DFT results

Compound & Symmetry & System & Method & Remark & Result \\
\hline
trigonal Al3Ni2 & P-3m1 & vacancy-assisted Be migration, on Al's site, paired with a vacancy of Al & DFT-r2SCAN & not checked against measurements & solute-vacancy binding energy (positive if they attract) -0.05 eV \\
amorphous 1:4:1 indium-gallium-zinc oxide & - & Zn atom (bonded to 4 O at 1.90 to 2.16 Å), defect-free, quenched sample 8 & r2SCAN with semicore states & such values missed their lab check; a learned potential made the glass & quadrupole coupling C_Q of ⁶⁷Zn -27.5 MHz \\
amorphous oxide of In and Zn in the atomic ratio 1:3 & - & 22 non-hydroxyl O atoms (those within 4 Å of the defect) at an O vacancy holding two H (charge +2; as one H on metal and a hydroxyl; the missing O was bonded to 3 In and 1 Zn; nearest metals Zn at 1.7 Å, In at 2.0 Å, In at 2.6 Å, In at 3.0 Å and In at 3.6 Å) & DFT-r2SCAN & not checked against measurements; a learned potential made the glass; without the cell's charged background, about 0.2 eV higher per unit of positive charge & mean initial-state O 1s binding-energy shift (relative to the same atoms without the defect) 0.06 eV \\
amorphous oxide of Ga and Zn in the atomic ratio 1:1 & - & Ga atom (with a share of the trapped electrons; neighbours O at 1.86, 1.90 and 1.94 Å; nearest metal Ga at 2.49 Å; 3.08 Å from the defect) at interstitial H (charge -1; as a hydroxyl; nearest metals Ga at 2.5 Å, Zn at 2.6 Å, Zn at 2.8 Å, Zn at 2.8 Å and Ga at 3.1 Å) & r2SCAN ΔSCF & not checked against measurements; a learned potential made the glass; metals trap two of the electrons; includes a lasting rearrangement of the glass; without the cell's charged background, about 0.2 eV higher per unit of positive charge & core-level Ga 2p binding-energy shift (relative to its element's mean in the defect-free film) -0.37 eV \\
cubic scandium oxide & Ia-3 & pair made of a N atom occupying an O lattice site and a Mg atom occupying a Sc lattice site, in its lowest form at each charge & DFT-r2SCAN & not checked against measurements & transition level above valence band (+3/+2) 0.36 eV; pressure coefficient of the transition level's height above the valence band (+3/+2) -17 meV/GPa; pressure coefficient of the transition level's depth below the conduction band (+3/+2) 26 meV/GPa \\
amorphous In-Ga oxide (In:Ga = 1:5) & - & O atom (bonded to 2 In and 2 Ga at 1.83 to 2.36 Å), defect-free, quenched sample 3 & r2SCAN with semicore states & such values missed their lab check; a learned potential made the glass & quadrupole coupling C_Q of ¹⁷O -3.71 MHz \\
diamond cubic Si & Fd-3m & S on Si's site next to Sn on Si's site, charge +1, spin 1/2, about C3v symmetry, nucleus: Si with 4 Si at 2.35 to 2.36 Å, 3.86 Å from the atom with the most spin, mean of 3 alike & PBEsol on HSE06 geometries & probably depends on the cell's size & net spin on the atom (in its Voronoi cell) 0.007 electrons \\
CNH2* → CNH* + H* step on Al-terminated D0₂₃-ZrAl3(110) & - & - & r2SCAN+rVV10//rev-vdW-DF2 & not checked against measurements & reaction energy (each species adsorbed separately) 0.07 eV \\
wurtzite ZnO & P63mc & Ag on Zn's site next to Si on Zn's site, charge +2, spin 1/2, about C1 symmetry, nucleus: Zn with 4 O at 1.96 to 1.98 Å, 3.1 Å from the atom with the most spin & PBEsol on HSE06 geometries & - & net spin on the atom (in its Voronoi cell) 0.017 electrons \\
Al3Sc & Pm-3m & free-standing 1.3 nm thick (110) film, 9 atomic layers, both faces Al-terminated, with 4.2 H atoms/nm² adsorbed in an ordered layer on the top face, 300 K, current along [001] & PBEsol on rescaled r2SCAN geometries & not checked against measurements & ballistic conductance per width (Fermi level shifted by -0.2 eV) 9.11 G₀/nm; ballistic conductance per width (Fermi level shifted by -0.1 eV) 10.2 G₀/nm; ballistic conductance per width (Fermi level shifted by +0.1 eV) 9.03 G₀/nm; ballistic conductance per width (Fermi level shifted by +0.2 eV) 9.04 G₀/nm \\
clean cubic TaN(100) in a distorted geometry & - & surface Ta atom (bonded to 5 N, and to Cl of the adsorbate; 0.5 Å below the adsorbate-free surface's top heavy atom; one of 3 alike) beside reacted PCl3 (split into P (on N and Ta) and 3 × Cl (on Ta)), coverage 0.65 per nm² & RPBE ΔSCF on r2SCAN+rVV10 geometries & its lab check passed, but had no case like this; the thin slab distorts; the surface is metastable, as it has a lower form; the slab is probably too thin, so it may be 0.4 eV off; other products may be lower & core-level Ta 4f7/2 binding-energy shift (relative to the substrate's own line) 0.05 eV \\
wurtzite gallium nitride & P63mc & pair made of a P atom occupying a N lattice site and a Be atom occupying a Ga lattice site, charge 0, spin 1/2, about Cs symmetry, nucleus: Be with 3 N at 1.73 to 1.74 Å and 1 P at 2.25 Å, part of the defect, 2.25 Å from the atom with the most spin & DD-PBE0 on HSE06 geometries & - & isotropic ⁹Be hyperfine coupling a 3.55 MHz; axial ⁹Be hyperfine coupling b (A∥ = a + 2b) -1.44 MHz; quadrupole coupling eQVzz/h of ⁹Be 1.53 MHz; net spin on the atom (in its Voronoi cell) 0.065 electrons \\
pristine W(110) & - & band of the antisymmetric W-C stretch of C bonded to O and three W (one mode per cell) at the reacting site after the step Ru(dmbd)(CO)3 → Ru(dmbd)(CO)2* + CO* (dmbd = 2,3-dimethylbutadiene), 1.1 nm² cell & DFT-PBEsol & not checked against measurements; the product may have lower forms & infrared intensity (per cell, field normal to the surface) 0.2 km/mol \\
Mg at one Si site 5.4 Å deep in the Si-terminated C49-TiSi2(021) slab & - & axes a < c < b & rev-vdW-DF2 & this method missed its lab check on pure metals; the real surface would probably be partly covered by its own adatoms & substitution energy (Mg taken from solid Mg, Si returned to solid Si) 1.28 eV \\
cleavage of the ring–SiI3 bond in cyclo[C(CH2CH3)(SiI3)CHCHCHCH]*, giving (EtCp)* and SiI3*, on the (010) face of NiSi terminated by Ni/Si (axes b < a < c) & - & - & harmonic transition-state theory on optB88-vdW//rev-vdW-DF2 & the same calculation in rev-vdW-DF2 missed its lab check on barriers; an adsorbate has partly split; the surface itself rearranges & log10 of the backward rate constant in s⁻¹ (300 °C, per site at unit coverages) -5.9 \\
SiO2/Si(110) stack & - & O atom (bonded to 1 P at 1.61 Å and 1 Si at 1.63 Å with an angle of 153°; bonded to the added P; 1.8 Å into the amorphous SiO2 from the interface) at a Si dangling bond (backed by two O and one Si) with P in place of the Si (charge 0; 1.5 Å into the amorphous SiO2 from the interface) in a stack & DFT-HSE06 & one small model of the interface & intrinsic-atomic-orbital (IAO) charge of O (ground state) -0.87 e \\